{"formula": "substitutional Au on the S site in freestanding 1T-SnS₂ monolayer", "xc": "r2SCAN+rVV10+SOC", "remark": "such values missed their lab check", "(1+/0) thermodynamic transition level above the valence band edge [eV]": 1.58, "donor ionization energy (1+/0) [eV]": 0.37, "defect level ε(+1/0) with respect to the vacuum level [eV]": -5.53}
{"formula": "alpha-quartz silicon(IV) oxide", "sg": "P3₂21", "case": "point defect Cd(Si), N↑ − N↓ equivalent to 1 μB at q = -1 and 0 μB at q = -2", "xc": "HSE06 hybrid DFT", "(1−/2−) thermodynamic transition level above the valence band edge [eV]": 3.13, "(1−/2−) thermodynamic transition level below the conduction band edge [eV]": 4.69}
{"formula": "zinc monoselenide", "case": "point defect B(Se)", "xc": "DD-RSH-CAM", "(1+/0) thermodynamic transition level above the valence band edge [eV]": 0.98, "donor ionization energy (1+/0) [eV]": 2.10, "acceptor ionization energy (0/1−) [eV]": 1.39, "(0/1−) thermodynamic transition level below the conduction band edge [eV]": 1.69, "(1−/2−) thermodynamic transition level above the valence band edge [eV]": 2.37, "(1−/2−) thermodynamic transition level below the conduction band edge [eV]": 0.71, "experiment": "ZnSe (F-43m): defect level below the conduction band 25.6 meV (for B, donor)"}
{"formula": "B_Se point defect in suspended monolayer InSe", "xc": "rev-vdW-DF2", "remark": "such values missed their lab check", "(2+/1+) thermodynamic transition level above the valence band edge [eV]": -0.71, "(2+/1+) thermodynamic transition level below the conduction band edge [eV]": 2.17, "defect level ε(+2/+1) with respect to the vacuum level [eV]": -6.87, "(1+/0) thermodynamic transition level above the valence band edge [eV]": 0.41, "donor ionization energy (1+/0) [eV]": 1.06, "defect level ε(+1/0) with respect to the vacuum level [eV]": -5.75}
{"formula": "2H-moly disulfide", "case": "point defect Ge(S)", "xc": "r2SCAN+rVV10 with HSE06 band edges", "remark": "may be too deep; only probably shallow", "acceptor ionization energy (0/1−) [eV]": 0.03, "(0/1−) thermodynamic transition level below the conduction band edge [eV]": 1.45}
{"formula": "substitutional Cr on the W site with an adjacent H adatom in freestanding single-layer 2H-WSe₂", "xc": "HSE06 hybrid DFT", "remark": "the same atoms are lower as another defect; such values missed their lab check", "(1+/0) thermodynamic transition level above the valence band edge [eV]": -0.11, "donor ionization energy (1+/0) [eV]": 2.19, "defect level ε(+1/0) with respect to the vacuum level [eV]": -5.58, "acceptor ionization energy (0/1−) [eV]": 1.44, "(0/1−) thermodynamic transition level below the conduction band edge [eV]": 0.63, "defect level ε(0/-1) with respect to the vacuum level [eV]": -4.03}
{"formula": "O at an interstitial site in amorphous In-Ga-Zn oxide (In:Ga:Zn = 10:1:1 at. ratio)", "case": "site that forms a peroxide in charge state 0, with one O bonded to In at 2.28 and 2.28 Å and the other to Ga at 1.92 Å and In at 2.23 and 2.60 Å", "xc": "r2SCAN meta-GGA", "remark": "a learned potential made the glass; not checked against measurements, and a related check on crystals missed; one site in one model; includes a lasting rearrangement of the glass", "(0/2−) thermodynamic transition level above the valence band edge [eV]": 0.57}
{"formula": "beta-trisilicon tetranitride", "sg": "P6₃/m", "case": "point defect Sb(Si), N↑ − N↓ equivalent to 1 μB at q = -2 and 0 μB at q = -3", "xc": "r2SCAN meta-GGA", "remark": "it has rearranged away from the named sites; this method missed its lab check", "(2−/3−) thermodynamic transition level above the valence band edge [eV]": 4.61, "(2−/3−) thermodynamic transition level below the conduction band edge [eV]": 0.38}
{"formula": "gallium monoarsenide", "case": "point defect Ba(Ga)", "xc": "HSE06 hybrid DFT", "remark": "not converged with the cell's size; spin-orbit coupling matters here, and is left out; not checked against measurements", "(1+/0) thermodynamic transition level above the valence band edge [eV]": 0.30, "donor ionization energy (1+/0) [eV]": 1.06}
{"formula": "triclinic ordered Hf₀.₅Zr₀.₅O₂", "sg": "P1̄", "case": "point defect P(O), ordered alloy, Wyckoff position 2i with 1 Hf, 2 Zr and 1 O neighbors at an average distance of 2.20 Å", "xc": "DD-RSH-CAM", "remark": "an unsure finite-size correction; this method missed its lab check", "(5+/3+) thermodynamic transition level above the valence band edge [eV]": 3.31, "(5+/3+) thermodynamic transition level below the conduction band edge [eV]": 3.21}
{"formula": "F_ad on free-standing ML SnO", "xc": "HSE06 hybrid DFT", "remark": "the defect holds the carrier little better than the perfect sheet does; such values missed their lab check", "(1−/2−) thermodynamic transition level above the valence band edge [eV]": 4.28, "(1−/2−) thermodynamic transition level below the conduction band edge [eV]": -0.29, "defect level ε(-1/-2) with respect to the vacuum level [eV]": -1.82}
{"formula": "monoclinic hafnium(IV) oxide", "sg": "P2₁/c", "case": "point defect P(O), substitutional on Wyckoff letter e (multiplicity 4), CN(Hf) = 3, CN(O) = 1, overall mean neighbour distance 2.19 Å", "xc": "G0W0 from r2SCAN + r2SCAN relaxation energies", "remark": "an unsure finite-size correction; the host's gap may be too narrow; not converged with the cell's size; not checked against measurements", "(5+/3+) thermodynamic transition level above the valence band edge [eV]": 2.57}
{"formula": "2H-MoSe2", "sg": "P63/mmc", "case": "interstitial Cu", "xc": "HSE06 hybrid DFT", "remark": "a lower state may be missing; a less sure level; may be too deep; less sure for a partly filled d or f shell; this method missed its lab check", "(1+/0) thermodynamic transition level above the valence band edge [eV]": 1.17, "donor ionization energy (1+/0) [eV]": 0.24}
{"formula": "cubic cadmium monosulfide", "sg": "F4̄3m", "case": "point defect Moᵢ", "xc": "HSE06 hybrid DFT", "remark": "a lower state may be missing; less sure for a partly filled d or f shell; a charge may not be stable; this method missed its lab check", "(4+/3+) thermodynamic transition level above the valence band edge [eV]": 0.29, "(4+/3+) thermodynamic transition level below the conduction band edge [eV]": 1.81}
{"formula": "corundum (aluminum(III) oxide)", "case": "point defect S(O), μ_tot(q = +3) = 1 μB, μ_tot(q = +2) = 0 μB, q = +3 in a metastable atomic configuration", "xc": "DD-r2SCAN", "remark": "one charge is never the lowest (negative U)", "(3+/2+) thermodynamic transition level above the valence band edge [eV]": 1.42, "(3+/2+) thermodynamic transition level below the conduction band edge [eV]": 8.73}
{"formula": "interstitial titanium within the layer of free-standing single-layer 2H-MoTe₂", "xc": "rev-vdW-DF2", "remark": "such values missed their lab check", "(1−/2−) thermodynamic transition level above the valence band edge [eV]": 1.55, "(1−/2−) thermodynamic transition level below the conduction band edge [eV]": -0.45, "defect level ε(-1/-2) with respect to the vacuum level [eV]": -3.53}